GFN1-xTB (tight binding) predicts that beta-Sn (+1.2% strain applied along the [001] axis) has a strain energy Es of 3.006 meV/atom and a longitudinal stress in uniaxial tension (+) or compression (−) of 3.206 GPa. HSEsol predicts that Pt7Ni in Fm-3m (-3% uniaxial strain along [111], other dimensions held) (remark: doubtful: the cells may be in different spin or electronic states, so their differences needn't come from the stated change) has a strain energy Es of -44.24 meV/atom and a longitudinal stress in uniaxial tension (+) or compression (−) of -16.78 GPa. PBEsol gives orthorhombic GeSi₂O₆ in C222 (+0.8% biaxial strain parallel to (001)) a strain energy Es of 0.581 meV/atom and a mean in-plane stress (negative in compression) of 0.876 GPa. SevenNet-0 (machine-learned potential) gives rhombohedral Y₃C₂ in R3̄m (-1.6% biaxial strain parallel to (112̄0)) a strain energy Es of 4.336 meV/atom and a mean in-plane stress (negative in compression) of -2.117 GPa. PET-OMAD-S (machine-learned potential) gives trigonal Zr₃Pt₂NiGe₃ in P3m1 ((112̄0) in-plane biaxial strain of +1%, no out-of-plane cell relaxation) a strain energy Es of 3.716 meV/atom and a mean in-plane stress (negative in compression) of 3.180 GPa. PBEsol predicts that tetragonal Ag₅FCl₄ in I4/mmm (+1.2% biaxial strain parallel to (001)) has a strain energy Es of 0.805 meV/atom and a mean in-plane stress (negative in compression) of 0.620 GPa. PET-OMAD-S (machine-learned potential) predicts that cubic CsH in Pm3̄m (+1% biaxial strain parallel to (111)) has a strain energy Es of 0.367 meV/atom and a mean in-plane stress (negative in compression) of 0.224 GPa. PET-OMAD-S (machine-learned potential) predicts that chalcopyrite ZnSnAs₂ (uniaxial ε_[110] = +2.4%, ε⊥ = 0) has a strain energy Es of 4.349 meV/atom and a longitudinal stress in uniaxial tension (+) or compression (−) of 2.298 GPa. r2SCAN predicts that tetragonal rutile SnO₂ (+1.6% strain applied along the [110] axis) has a strain energy Es of 3.368 meV/atom and a longitudinal stress in uniaxial tension (+) or compression (−) of 5.503 GPa. MACE-MPA-0 (machine-learned potential) gives orthorhombic HfRhPb in Pnma (-0.75% strain applied along the [100] axis) a strain energy Es of 0.243 meV/atom and a longitudinal stress in uniaxial tension (+) or compression (−) of -0.478 GPa. PET-OMat-S (machine-learned potential) predicts that tetragonal CaAg₆Ge₂ in P4/mmm (+1% biaxial strain parallel to (001)) has a strain energy Es of 0.524 meV/atom and a mean in-plane stress (negative in compression) of 0.407 GPa. CHGNet 0.3.0 (machine-learned potential) gives RhCo3 in P-6m2 (+1% uniaxial strain along [0001], other dimensions held) a strain energy Es of 1.066 meV/atom and a longitudinal stress in uniaxial tension (+) or compression (−) of 2.750 GPa. EAM (force field) gives Ta2WMo6 in C2/m (-1% uniaxial strain along [001]) a strain energy Es of 1.516 meV/atom and a longitudinal stress in uniaxial tension (+) or compression (−) of -3.014 GPa. PBEsol predicts that trigonal MgPb₃Sn₂Se₆ in P3m1 (uniaxial ε_[112̄0] = +2%, ε⊥ = 0) has a strain energy Es of 2.835 meV/atom and a longitudinal stress in uniaxial tension (+) or compression (−) of 1.718 GPa. PET-MAD-S 1.6 (machine-learned potential) gives CoSn4 in P4/nbm (+1% biaxial strain in the (001) plane) a strain energy Es of 2.428 meV/atom and a mean in-plane stress (negative in compression) of 1.570 GPa. PET-OMat-S (machine-learned potential) gives tetragonal VCrFe₄Pt₁₈ in I4/mmm ((001) in-plane biaxial strain of -2.4%, no out-of-plane cell relaxation) (remark: not the ground state) a strain energy Es of 21.58 meV/atom and a mean in-plane stress (negative in compression) of -8.709 GPa. r2SCAN gives tetragonal CaCuZn₂Se₄ in I4̄2m (+1.2% strain applied along the [110] axis) a strain energy Es of 0.303 meV/atom and a longitudinal stress in uniaxial tension (+) or compression (−) of 0.269 GPa. PET-OMAD-S (machine-learned potential) gives tetragonal Pb₄Ga₄GeS₁₂ in P4̄2₁c ((001) in-plane biaxial strain of +3.6%, no out-of-plane cell relaxation) a strain energy Es of 12.60 meV/atom and a mean in-plane stress (negative in compression) of 2.152 GPa. PBEsol predicts that monoclinic ordered ZnGa₀.₅Al₀.₅ in C2/m (+2.4% biaxial strain parallel to (001)) (remark: doubtful) has a strain energy Es of 4.184 meV/atom. GFN1-xTB (tight binding) gives monoclinic MoRu₆ in C2/m ((001) in-plane biaxial strain of -2.4%, no out-of-plane cell relaxation) a strain energy Es of 21.72 meV/atom and a mean in-plane stress (negative in compression) of -10.95 GPa. PET-MAD-S 1.6 (machine-learned potential) gives monoclinic CoPdNi₂Si₄ in Pm (+3% biaxial strain parallel to (001)) a strain energy Es of 17.87 meV/atom and a mean in-plane stress (negative in compression) of 7.142 GPa. SevenNet-l3i5 (machine-learned potential) predicts that trigonal Pr₂O₂S in P3̄m1 (+1% biaxial strain parallel to (112̄0)) has a strain energy Es of 2.000 meV/atom and a mean in-plane stress (negative in compression) of 1.650 GPa. PET-MAD-S 1.6 (machine-learned potential) predicts that La3Cu in Pnma (-0.75% biaxial strain in the (001) plane) has a strain energy Es of 0.478 meV/atom and a mean in-plane stress (negative in compression) of -0.344 GPa. GFN1-xTB (tight binding) predicts that Pt7Al in Fm-3m (+2% uniaxial strain along [111]) has a strain energy Es of 0.855 meV/atom and a longitudinal stress in uniaxial tension (+) or compression (−) of 1.192 GPa. CHGNet 0.3.0 (machine-learned potential) gives V3GeN in Cmcm (+3.6% biaxial strain in the (001) plane, other dimensions held) a strain energy Es of 27.35 meV/atom and a mean in-plane stress (negative in compression) of 9.587 GPa. MACE-MPA-0 (machine-learned potential) predicts that orthorhombic Cu₂CoSnS₄ in Fmm2 (uniaxial ε_[010] = -3%, ε⊥ = 0) has a strain energy Es of 5.826 meV/atom and a longitudinal stress in uniaxial tension (+) or compression (−) of -3.195 GPa. PBEsol predicts that tetragonal NiAgGa₄ in P4/mmm (-3% strain applied along the [001] axis) (remark: doubtful) has a strain energy Es of 2.149 meV/atom. PBEsol predicts that orthorhombic In₄Se₃ in Pnnm (strained +5.4% in shear between [010] and [001]) has a strain energy Es of 7.207 meV/atom and a shear stress σs of 1.571 GPa. PET-OMAD-S+D3(BJ) (machine-learned potential) predicts that trigonal Ca₂Al₂Te₅ in P3̄m1 (+0.8% biaxial strain parallel to (0001)) has a strain energy Es of 0.846 meV/atom and a mean in-plane stress (negative in compression) of 0.546 GPa. r2SCAN predicts that trigonal ordered Cd₀.₇₅Zn₀.₂₅Se₀.₆₂₅Te₀.₃₇₅ in P3m1 (strained +2.25% in shear between [0001] and [11̄00]) has a strain energy Es of 0.619 meV/atom and a shear stress σs of 0.299 GPa. r2SCAN predicts that orthorhombic La₂TiGeO₇ in Cmc2₁ (strained +1.5% in shear between [001] and [100]) has a strain energy Es of 1.157 meV/atom and a shear stress σs of 1.953 GPa. PBEsol gives monoclinic ordered MgGe₀.₅Si₀.₅O₃ in Cc (+1.2% strain applied along the [001] axis) a strain energy Es of 0.849 meV/atom and a longitudinal stress in uniaxial tension (+) or compression (−) of 2.384 GPa.